DFT results

r2SCAN+rVV10//rev-vdW-DF2 predicts that the reaction Ni(Me-amd)* + H* → Ni* + HMe-amd* on Al/Ni-terminated NiAl(110) (HMe-amd: N,N'-dimethylacetamidine, Me-amd: N,N'-dimethylacetamidinate) (remark: the same calculation in rev-vdW-DF2 missed its lab check; the saddle is only one stage's, and another may be higher; DFT didn't follow the whole path) has a barrier height from the separately adsorbed reactants of 1.25 eV.